Task: estimate the PBE+D3(BJ) result for a neutral native In interstitial (Inᵢ) in GaInS₂ [P-3m1, trigonal] (under +0.75% of biaxial strain in the (0001) plane, 32-atom cell, from the pure elements) (remark: doubtful).
Answer: defect formation energy 1.60 eV

Task: estimate the optB88-vdW result for a freestanding sheet of 3R-tungsten disulphide (5 layers) (remark: doubtful).
Answer: electron affinity (EA) 4.12 eV

Q: What does HSE06@PBE give for rutile-type silicon dioxide(110) surface (8.9 Å film)?
A: The ionization potential is 9.09 eV.
As measured, SiO2 (amorphous) has an ionisation energy of 9.4 eV.

Q: What does DFT (LDA) give for Sb₂NbAsO₁₀ [Amm2, orthorhombic]?
A: The V/N is 15.1 A^3/atom.

Q: What does DFT (r2SCAN) give for Zn₄Mg₂S₃Te₃(010) surface [Cm, monoclinic] (6.2 Å film)?
A: The average nearest-neighbor distance is 2.373 Å, the extent of the slab's atomic coordinates along the surface normal is 4.935 Å and the closest atom–atom distance is 2.245 Å.

Task: estimate the hybrid DFT (HSE06) result for Cr₅Te₃S₅ [Cm, monoclinic].
Answer: calculated E_gap 0.00 eV

Task: estimate the DFT (PBEsol) result for Pt replacing Ni (Pt_Ni) (next to 8 Al and 6 Ni) in Al₄Ni₃Co [P4/mmm, tetragonal] (under +1.5% of biaxial strain in the (001) plane, 16.7% Pt).
Answer: lattice parameter a 4.099 Å, cell length c 5.725 Å, average distance from the impurity site to the 14 nearest atoms 2.698 Å and relative variation of the volume per atom 2.326 %

Task: estimate the PBE0@PBE result for a neutral O vacancy (V_O) (next to 1 Ge) in Hf₂GeSiO₈ [I-4, tetragonal] (24-atom cell).
Answer: calculated widest DOS gap near the Fermi level EF 5.194 eV and calculated electronic gap between occupied and empty levels 5.194 eV

Task: estimate the PBE+D3(BJ) result for a freestanding sheet of Ga₂TeSe [Cm, monoclinic] (1 layer).
Answer: cleavage energy Ecl 0.31 J/m2

Q: What does DFT (LDA) give for RuFe(110) surface [P4/mmm, tetragonal] (9.1 Å film) (remark: doubtful)?
A: The average DOS within approximately ±0.2 eV of the Fermi level is 1.725 states/eV per atom.

Task: estimate the DFT (LDA) result for a freestanding sheet of NbSTe [R3m, rhombohedral] (3 layers).
Answer: average DOS within approximately ±0.2 eV of the Fermi level 1.079 states/eV per atom

Task: estimate the DFT (PBE) result for Pd₂TeSe [P-6m2, hexagonal].
Answer: average DOS within approximately ±0.4 eV of the Fermi level 0.534 states/eV per atom

Q: What does HSE03 give for a neutral Al vacancy (V_Al) in a sheet of aluminum nitride (AlN) (32-atom cell)?
A: The calculated electronic gap between occupied and empty levels is 1.611 eV, the net μ_spin per cell is 3 μ_B and the maximum site-projected spin moment is 0.605 μ_B.

Q: What does rVV10 give for a neutral W-on-Te antisite (W_Te) (site 2 of 2) in WSTe [P-6m2, hexagonal] (36-atom cell, from the pure elements)?
A: The defect formation energy is 3.51 eV.

Task: estimate the DFT (PBEsol) result for SnGeO₄(110) surface [I4₁md, tetragonal] (4.6 Å film).
Answer: ionization potential 8.21 eV

Task: estimate the hybrid DFT (HSE06) result for germanium(IV) nitride (Ge₃N₄) [I-43d, cubic].
Answer: calculated widest DOS gap near the Fermi level EF 3.273 eV and calculated electronic gap between occupied and empty levels 3.273 eV

Q: What does DFT (PBE) give for GaMnNi₂(100) surface [I4/mmm, tetragonal] (5.6 Å film)?
A: The average DOS within approximately ±0.2 eV of the Fermi level is 0.671 states/eV per atom, the electron spin polarization in an energy window around EF is -30.27 % and the maximum site-projected spin moment is 3.826 μ_B.

Task: estimate the PET-OMat-S (machine-learned potential) result for Bi₂NiPd(10-10) surface [P-3m1, trigonal] (14.7 Å film).
Answer: surface energy 0.66 J/m2

Q: What does DFT (PBEsol) give for the (10-11) facet of tetraindium tritelluride (In₄Te₃) [R-3m, rhombohedral] (7.4 Å film)?
A: The workfunction is 4.18 eV.

Q: What does DFT (PBE) give for Ge replacing Al (Ge_Al) (4-fold site) in theta-aluminum oxide (12.5% Ge)?
A: The net μ_spin per cell is 0.975 μ_B and the maximum site-projected spin moment is 0.156 μ_B.

Task: estimate the DFT (PBEsol) result for the (100) surface of Cs5Sr2Sb3 [I4/mmm] (11.7 Å film).
Answer: ionization potential 2.12 eV

Q: What does HSEsol give for Se replacing O (Se_O) (site 2 of 2) in aluminum monoxycarbide (Al₂CO) [Ima2, orthorhombic] (1 in 8)?
A: The calculated widest DOS gap near the Fermi level EF is 0.584 eV and the calculated electronic gap between occupied and empty levels is 0.584 eV.

Q: What does DFT (PBEsol) give for Sn₂CuAu(001) surface [Pnnm, orthorhombic] (4.4 Å film)?
A: The calculated E_gap is 0.00 eV.

Q: What does GFN1-xTB (tight binding) give for Si₃Ge₂C₃ [Cmm2, orthorhombic]?
A: The V/N is 14.3 A^3/atom.